## Ti5NbAl2C4 (No. 164), substitutional Pb impurity at the Al site (Pb(Al)), 25% Pb doping
DFT (LDA) results
density of states within about 0.4 eV of the Fermi energy: 0.353 states/eV per atom

## IrNi3Se8 (No. 164), 2D form, N = 2 layers
HSE06+D3(BJ) results
work function: 5.50 eV

## triiron boride (Fe3B) (No. 62), (010) surface plane, slab thickness = 6.5 Å
DFT-PBEsol results
work function: 4.00 eV

## KZnSb (11-20) surface (No. 187), slab thickness = 9.0 Å
optPBE-vdW results
conduction band minimum below the vacuum level: 3.04 eV

## Cu2Si (No. 189), neutral Cu vacancy defect (v(Cu)) (12-fold site), 27-atom host supercell
DFT-PBEsol results
density of states within about 0.4 eV of the Fermi energy: 0.267 states/eV per atom

## wurtz-stannite Cu2MnSiS4, neutral Mn vacancy defect (v(Mn)), 32-atom host supercell, chemical potentials taken from the elemental phases
r2SCAN+rVV10 results
E_f: 2.63 eV

## Pd6Zn2B, thin (111)-oriented layer, about 9 Å thick, orientation given in the ordered crystal's axes, with nickel in place of the outermost palladium
v2-sregTM results
remark: doubtful
density of states within about 0.2 eV of the Fermi energy: 0.729 states/eV per atom

## WMoSTeSe2 (No. 8)
r2SCAN+D3(BJ) results
reciprocal of the direction-averaged inverse hole effective mass: 1.190 m0
WMoSSe3–WMoSTe3 mixing energy (Pm endmembers as reference): 3.454 meV/atom

## La2RhIn8 (No. 65), substitutional Pb impurity at the In site (Pb(In)) (site 1 of 3), substitution level 1/24
r2SCAN+SOC results
density of states within about 0.4 eV of the Fermi energy: 0.383 states/eV per atom

## Ti2Te3 (010) surface (No. 12), slab thickness = 3.7 Å
DFT-HSE06 results
computed Eg^dir: 1.168 eV

## lanthanum orthoantimonate (LaSbO4) (No. 15), (001) surface plane, slab thickness = 6.1 Å
r2SCAN+D4 results
surface formation energy: 1.28 J/m²

## Hf2PtSe3Te3 (No. 8), 2D form, number of layers: 1
DFT (LDA) results
remark: doubtful: the cells may differ in a second way, such as a distortion that only some of them made, so their differences needn't come from the stated change
E_vac − E_VBM: 5.08 eV